Calculated properties

Q: What does DFT (PBEsol) give for La3O8 (lanthanum oxide) [P-62m, #189]?
A: The D_calc is 4.670 g/cm3, the avg. NN distance r_NN is 2.253 Å, the lattice parameter along the a axis is 7.208 Å, the c is 4.305 Å and the average La-site bond length (6 nearest neighbors) is 2.294 Å.

Q: What does r2SCAN+rVV10 give for intermetallic YCuZnIn2 [I4mm, #107] (remark: doubtful: it includes the strain energy of another functional's geometry)?
A: The formation enthalpy is -0.38 eV/atom.

Task: estimate the MACE-MPA-0 (machine-learned potential) result for LaNa2BiS4 (lanthanum sodium bismuth sulfide) [P2/m, #10].
Answer: incompressibility 37 GPa

Q: What does LDA+SOC give for Ta5Nb3 [P4/mmm]?
A: The density of states within about 0.2 eV of the Fermi energy is 1.498 states/eV per atom.

Q: What does PET-OMat-S (machine-learned potential) give for MgV2O5 (magnesium vanadium oxide) [Cmcm, #63] (-1.2% [001] uniaxial strain)?
A: The cell volume per atom is 13.2 Å³/atom.

Q: What does r2SCAN+rVV10 give for Ge2MnTe4 [R-3m] (+1% biaxial strain in the (0001) plane) (remark: doubtful)?
A: The strain energy is 1.481 meV per atom.

Q: What does PET-OMAD-S (machine-learned potential) give for intermetallic V4CuNi3 [Fmm2, #42] (-0.75% (001) biaxial strain)?
A: The cell volume per atom is 11.5 Å³/atom.

Q: What does DFT (r2SCAN) give for InGaZnO4 (indium gallium zinc oxide) [R3m, #160] (+1.5% (11-20) biaxial strain) (remark: doubtful)?
A: The directionally averaged hole effective mass (harmonic mean) is 1.207 m_e.

Q: What does DFT-LDA give for Ba3PbS4 (barium lead sulfide) [P4/mmm, #123] (remark: doubtful: it includes the strain energy of another functional's geometry)?
A: The formation enthalpy is -1.81 eV/atom.

Q: What does TPSS give for WTiSn2Se8 (tungsten titanium tin selenide) [C2/m, #12]?
A: The density of states within about 0.4 eV of the Fermi energy is 0.497 states/eV per atom.

Q: What does DFT-LDA give for intermetallic CoNi [Pmma, #51] (under 10 GPa)?
A: The density of states within about 0.2 eV of the Fermi energy is 1.029 states/eV per atom, the average Fermi velocity is 2.630 10⁵ m/s, the near-E_F spin polarization is -70.93 %, the highest spin magnetic moment among all atomic sites is 1.617 μ_B, the magnetocrystalline anisotropy energy (MAE, easy axis positive) is -0.008 meV per atom and the K_u is -0.126 MJ/m³.
In experiments on Co0.5Ni0.5 (alloy, Fm-3m) at ambient pressure, the magnetic anisotropy constant is -0.0108 MJ/m³ (293 K, K1; composition in %). In experiments on CoNi (Fm-3m) at ambient pressure, the ordered moment is 1.8 μB (for Co, neutron diffraction).

Q: What does hybrid DFT (HSE06) give for gamma-TiAl [P4/mmm, #123] (+1.5% shear, axes [110] and [001])?
A: The density of states within about 0.2 eV of the Fermi energy is 0.553 states/eV per atom, the average Fermi velocity is 5.434 10⁵ m/s, the strain energy is 1.447 meV per atom and the shearing stress (τ) is 1.925 GPa.

Task: estimate the DFT (PBEsol) result for Ce2S2Te [P-3m1] (on the lattice of Lu2S2Te).
Answer: G_VRH 26.30 GPa, modulus of elasticity (Hill average) 71.35 GPa, second-order elastic constant C11 106.4 GPa, second-order elastic constant C12 75.96 GPa, second-order elastic constant C13 67.26 GPa and second-order elastic constant C33 112.9 GPa

Task: estimate the hybrid DFT (HSE06) result for intermetallic Cr3Mg4Al4 [Cm, #8].
Answer: magnetization M 1.06 Bohr magnetons per atom

Task: estimate the DFT (r2SCAN) result for intermetallic Mn5Ir4 [I4/mmm, #139] (under 6 GPa) (remark: not the ground state; doubtful: the run may have ended in a false, metastable or unconverged electronic or spin state).
Answer: magnetization M 0.91 Bohr magnetons per atom

Q: What does DFT (r2SCAN) give for HfCr2AlC2 [P63/mmc]?
A: The second-order elastic constant C13 is 71.45 GPa, the second-order elastic constant C33 is 277.6 GPa, the second-order elastic constant C44 is 100.1 GPa, the highest spin magnetic moment among all atomic sites is 1.986 μ_B, the Poisson's ratio (Voigt–Reuss–Hill average) is 0.215 and the polycrystalline longitudinal elastic wave velocity v_l is 6.322 km s⁻¹.